Calculated properties

Ag2ZrP2O8 in #147, (10-10) surface by r2SCAN+rVV10 (remark: perhaps lowered by a distortion) -> surface energy 0.7 J/m2
NaGa2N5 in #36 by r2SCAN, on the structure from r2SCAN, of the electrons alone, at long wavelengths -> refractive index in r2SCAN 1.946, birefringence in r2SCAN 0.160
Mg4Al2Te7 (magnesium aluminum telluride) in #5, start: r²SCAN by GW (G0W0@r2SCAN) -> calculated band gap 3.6 eV
Cd3Ga2Si2As4S4 in P-4 by DFT-r2SCAN -> formation energy -0.5 eV/atom
Nb2LaCaO3N3 in #26 by DFT-HSE06 -> calculated least direct gap 3.05 eV, density 5.79 g/cm³
intermetallic Mg4Zr in #187 by DFT-r2SCAN -> density 2.80 g/cm³, cohesive energy 2.49 eV/atom, states at Fermi level 0.556 per eV per atom
V2TiCrRbO8 in #8 by Boltzmann equation in r2SCAN+U -> share of the lattice thermal conductivity that is tunnelling between modes at 300 K by the Boltzmann equation in r2SCAN+U 7.30 %, mean width of the phonons, as a share of their frequency, in r2SCAN+U at 300 K 3.0 %
InGeP in #31 by r2SCAN+rVV10 -> static dielectric constant 14
TiBeSi (titanium beryllium silicide) in #194, spin-orbit: if heavy by DFT-r2SCAN -> phonon-limited resistivity at 300 K along the best direction in r2SCAN, with any correction for spin-orbit coupling 10.64 μΩ cm, ratio of the highest to the lowest resistivity by direction in r2SCAN, with any correction for spin-orbit coupling 1.42, phonon-limited resistivity at 77 K by Ziman's formula in r2SCAN, with any correction for spin-orbit coupling 0.98 μΩ cm, rise of the phonon-limited resistivity with temperature at 300 K 0.436 % per K, Drude lifetime of the electrons at 300 K in r2SCAN, with any correction for spin-orbit coupling 32.5 fs, plasma energy in r2SCAN, with any correction for spin-orbit coupling 3.37 eV
Hg2Ge2AsP3 in #5, (201) surface by DFT-r2SCAN -> surface energy 0.6 J/m2
Ge2NbN4 in #194 by DFT-r2SCAN -> density 5.91 g/cm³, energy above competing phases 48 meV/atom, cohesive energy 5.23 eV/atom, states at Fermi level 0.20 per eV per atom
intermetallic CoBe8Ga in #160 by DFT-r2SCAN -> volume 9 Å³/atom
Sn2Na2Br3Cl3 in #146 by r2SCAN+rVV10 -> largest coupling of a longitudinal thickness vibration 41.3 %, largest longitudinal piezoelectric stress coefficient 1.12 C/m², largest transverse coefficient e31,f of a clamped film 0.74 C/m², largest longitudinal piezoelectric voltage coefficient 518.2 mV m/N, largest harvesting figure e31,f²/ε 3.2 GPa, hydrostatic piezoelectric coefficient 76.1 pC/N
K3CoO4 (potassium cobalt oxide) in #42 by r2SCAN+U -> magnetic moment 0.0 μB/atom
Zr2BeBN in P63/mmc by DFT-r2SCAN -> shear modulus 176 GPa, Young's modulus 415 GPa
AgZn2AlO4 (silver zinc aluminum oxide) in #121 by DFT-HSE06 -> calculated band gap 1.9 eV
TiNb2C3 (titanium niobium carbide) in #139 by DFT-r2SCAN -> volume 11 Å³/atom
Nb2Hf2Sr3KO12 in #115, temperature: 300 by PET-OMAD, anharmonic (SCPH), at 300 K, on a structure that the potential relaxed and DFT didn't -> volume at 300 K by SCPH in a learned potential 13.37 Å³ per atom
intermetallic Pd5AgHg2 in #123 by DFT-r2SCAN -> density 13.10 g/cm³, energy above competing phases 10 meV/atom, cohesive energy 3.21 eV/atom, states at Fermi level 0.28 per eV per atom
LiSiBS4 in I-4 by DFT-r2SCAN -> bulk modulus 49 GPa
FeV2O6 (iron vanadium oxide) in #15, temperature: 300 by r2SCAN+U (remark: without scattering by spins) -> lattice thermal conductivity in its best direction at 300 K by the Boltzmann equation in r2SCAN+U 3.37 W/(m K), mean lattice thermal conductivity with one isotope of each element at 300 K by the Boltzmann equation in r2SCAN+U 2.48 W/(m K), lattice thermal conductivity along a at 300 K by the Boltzmann equation in r2SCAN+U 3.36 W/(m K), lattice thermal conductivity along b at 300 K by the Boltzmann equation in r2SCAN+U 2.13 W/(m K), lattice thermal conductivity along c at 300 K by the Boltzmann equation in r2SCAN+U 2.17 W/(m K)
SiBCP in R3m, (01-15) surface by r2SCAN+rVV10 (remark: may be polar) -> surface energy 2.7 J/m2
SrZn2O3 (strontium zinc oxide) in #44 by DFT-r2SCAN -> density 5.59 g/cm³, energy above competing phases 38 meV/atom, cohesive energy 4.27 eV/atom
zinc-blende cadmium oxide by DFT-r2SCAN -> mean linear thermal expansion at 300 K in the full quasi-harmonic approximation by r2SCAN 0.5 10⁻⁶/K, share of the positive part of the expansion at 300 K that modes with a negative Grüneisen parameter cancel, by r2SCAN 92 % [experimental value: CdO (Fm-3m): linear thermal expansion coefficient 13.2 10⁻⁶/K (293 K)]